Compound & Symmetry & System & Theory & Remark & Result \\
\hline
Ti7HfMg16O32 & C2, #5 & - & r2SCANh & - & ΔH_f -3.20 eV per atom \\
MoCu2O4 & P-1, #2 & - & r2SCAN & no self-trapped carrier was found & self-trapping energy for holes 0.00 eV \\
Al4YGd & F-43m, #216 & - & r2SCAN & - & modulus of elasticity in shear 69 GPa; Young's modulus (Y) 162 GPa \\
chalcopyrite SnZnAs2 & I-42d, #122 & - & derived from HSE06, and from the study of doping limits (r2SCAN+rVV10, against HSE06's band edges) & - & width of the Fermi-level window between the doping limits 1.33 eV \\
Bi2SiO5 & Cmc21 & - & r2SCAN+rVV10, harmonic & - & softest optical mode frequency at the Γ point (r2SCAN, negative for an unstable mode) 58 cm-1; highest zone-centre mode frequency from r²SCAN, neglecting LO–TO splitting 1042 cm-1; r2SCAN frequency of the softest cell-doubling mode (imaginary shown as negative) 28 cm-1; frequency of the most unstable phonon mode from r2SCAN (negative, or 0 if all modes are stable) 0 cm-1; upper limit of the r2SCAN phonon spectrum 1085 cm-1; average phonon frequency (r2SCAN) 370 cm-1 \\
NbBaKS4 & Pnma, #62 & - & G0W0@r2SCAN & - & calculated G₀W₀ gap 3.59 eV \\
Nd & P-3m1, #164 & without spin polarization & r2SCAN & - & ΔH_f 0.05 eV per atom \\
Zr2Tc & Cmcm & (010) surface & r2SCAN & - & workfunction 2.82 eV \\
Pd2YSi2 & I4/mmm, #139 & temperature: 1200 & PET-MAD, by classical dynamics at 300 K & - & linear CTE at 300 K (MD, universal potential) 13.6 ppm/K \\
Ta4BTe8 & Pbam, #55 & - & r2SCAN+rVV10 & - & theoretical density 8.53 g/cc; energy relative to the most stable decomposition products -23 meV atom⁻¹; energy of cohesion 5.07 eV per atom; density of states at the Fermi energy 0.25 per eV per atom \\
TiV2C & Cmcm & (021) surface & r2SCAN & - & surface energy 2.57 J/m^2 \\
BeTe & F-43m, #216 & Li substitutional on Be (Li(Be)) & derived from HSE06 and from a hydrogen-like model (on r2SCAN's band mass) & - & depth of the dopant acceptor level from the nearest band edge 0.13 eV \\
NiTbB4 & I4/mmm, #139 & - & r2SCAN & - & theoretical density 7.20 g/cc; energy relative to the most stable decomposition products -33 meV atom⁻¹; density of states at the Fermi energy 0.28 per eV per atom \\
L12 Zn3Nb & Pm-3m, #221 & (110) surface plane & PBEsol & - & workfunction 4.19 eV \\
Sn2Er2O7 & Fd-3m, #227 & - & r2SCAN & - & ΔH_f -2.87 eV per atom \\
Zr2AgCd & P4/mmm & - & r2SCAN & - & bulk modulus B_0 93 GPa \\